{"formula": "MnN", "sg": "Pmmn", "xc": "r2SCAN", "mean Bader charge (Mn) [e]": 1.41, "mean Bader charge (N) [e]": -1.41}
{"formula": "Mg8NiIn5", "sg": "I-4", "xc": "r2SCAN", "mean Bader charge (Mg) [e]": 1.41, "mean Bader charge (Ni) [e]": -4.06, "mean Bader charge (In) [e]": -1.44}
{"formula": "RbK2AcCl6", "sg": "P21/c", "xc": "r2SCAN+rVV10", "mean Bader charge (Rb) [e]": 0.86, "mean Bader charge (K) [e]": 0.87, "mean Bader charge (Ac) [e]": 2.25, "mean Bader charge (Cl) [e]": -0.81}
{"formula": "C11H12ClO4P", "sg": "P-1", "xc": "r2SCAN+rVV10", "mean Bader charge (C) [e]": 0.11, "mean Bader charge (H) [e]": 0.08, "mean Bader charge (P) [e]": 3.57, "mean Bader charge (O) [e]": -1.35, "mean Bader charge (Cl) [e]": -0.24}
{"formula": "CrMn6Ge6", "sg": "P6/mmm", "xc": "r2SCAN", "mean Bader charge (Cr) [e]": 0.85, "mean Bader charge (Mn) [e]": 0.30, "mean Bader charge (Ge) [e]": -0.44}
{"formula": "Sr2Pt4ZnIn3", "sg": "P-4m2", "xc": "r2SCAN", "mean Bader charge (Sr) [e]": 1.47, "mean Bader charge (Pt) [e]": -1.22, "mean Bader charge (Zn) [e]": 0.33, "mean Bader charge (In) [e]": 0.54}
{"formula": "Mg2Ir3In", "sg": "Cmmm", "xc": "r2SCAN", "mean Bader charge (Mg) [e]": 1.63, "mean Bader charge (Ir) [e]": -1.36, "mean Bader charge (In) [e]": 0.82}
{"formula": "C8H7IO4", "sg": "Fdd2", "xc": "r2SCAN+rVV10", "mean Bader charge (C) [e]": 0.48, "mean Bader charge (H) [e]": 0.10, "mean Bader charge (O) [e]": -1.17, "mean Bader charge (I) [e]": 0.19}
{"formula": "Zr2CrAl3", "sg": "P63/mmc", "xc": "r2SCAN", "mean Bader charge (Zr) [e]": 1.05, "mean Bader charge (Cr) [e]": -0.68, "mean Bader charge (Al) [e]": -0.47}
{"formula": "Ba2AuIn12", "sg": "P4/nbm", "xc": "r2SCAN", "mean Bader charge (Ba) [e]": 1.22, "mean Bader charge (Au) [e]": -1.09, "mean Bader charge (In) [e]": -0.11}
{"formula": "Sc8BiSb5", "sg": "I-4", "xc": "r2SCAN", "mean Bader charge (Sc) [e]": 1.40, "mean Bader charge (Bi) [e]": -1.74, "mean Bader charge (Sb) [e]": -1.89}
{"formula": "La11Cu4Al9", "sg": "Cmmm", "xc": "r2SCAN", "mean Bader charge (La) [e]": 1.11, "mean Bader charge (Cu) [e]": -1.11, "mean Bader charge (Al) [e]": -0.87}
{"formula": "YScNi4", "sg": "F-43m", "xc": "r2SCAN", "mean Bader charge (Y) [e]": 1.49, "mean Bader charge (Sc) [e]": 1.48, "mean Bader charge (Ni) [e]": -0.74}
{"formula": "PaTc2Ga", "sg": "P4/mmm", "xc": "r2SCAN", "mean Bader charge (Pa) [e]": 1.08, "mean Bader charge (Tc) [e]": -0.48, "mean Bader charge (Ga) [e]": -0.12}
{"formula": "Rb3Ce2NdS6", "sg": "C2/m", "xc": "r2SCAN+rVV10", "mean Bader charge (Rb) [e]": 0.80, "mean Bader charge (Ce) [e]": 1.89, "mean Bader charge (Nd) [e]": 1.96, "mean Bader charge (S) [e]": -1.36}
{"formula": "Ba3Ga2ZrO8", "sg": "P-3m1", "xc": "r2SCAN", "mean Bader charge (Ba) [e]": 1.58, "mean Bader charge (Ga) [e]": 1.87, "mean Bader charge (Zr) [e]": 2.65, "mean Bader charge (O) [e]": -1.39}
{"formula": "Mg2Ag8Sn", "sg": "C2/m", "xc": "r2SCAN", "mean Bader charge (Mg) [e]": 1.55, "mean Bader charge (Ag) [e]": -0.42, "mean Bader charge (Sn) [e]": 0.28}
{"formula": "Ba2GaSn2", "sg": "Amm2", "xc": "r2SCAN", "mean Bader charge (Ba) [e]": 1.21, "mean Bader charge (Ga) [e]": -0.56, "mean Bader charge (Sn) [e]": -0.93}
{"formula": "Rb2HgZrCl6", "sg": "R-3", "xc": "r2SCAN+rVV10", "mean Bader charge (Rb) [e]": 0.89, "mean Bader charge (Hg) [e]": 0.02, "mean Bader charge (Zr) [e]": 2.45, "mean Bader charge (Cl) [e]": -0.71}
{"formula": "Cs(NH3)2Te", "sg": "C2/c", "xc": "r2SCAN+rVV10", "mean Bader charge (Cs) [e]": 0.85, "mean Bader charge (N) [e]": -1.21, "mean Bader charge (H) [e]": 0.38, "mean Bader charge (Te) [e]": -0.68}
{"formula": "La6Au2S", "sg": "P21/c", "xc": "r2SCAN", "mean Bader charge (La) [e]": 0.95, "mean Bader charge (Au) [e]": -2.09, "mean Bader charge (S) [e]": -1.53}
{"formula": "Ba2P7Br", "sg": "P21/m", "xc": "r2SCAN+rVV10", "mean Bader charge (Ba) [e]": 1.48, "mean Bader charge (P) [e]": -0.31, "mean Bader charge (Br) [e]": -0.78}
{"formula": "Ag2Bi2PdO6", "sg": "C2/m", "xc": "r2SCAN", "mean Bader charge (Ag) [e]": 0.57, "mean Bader charge (Bi) [e]": 1.91, "mean Bader charge (Pd) [e]": 1.46, "mean Bader charge (O) [e]": -1.07}
{"formula": "YPdIn5", "sg": "P4/mmm", "xc": "r2SCAN", "mean Bader charge (Y) [e]": 1.48, "mean Bader charge (Pd) [e]": -0.87, "mean Bader charge (In) [e]": -0.12}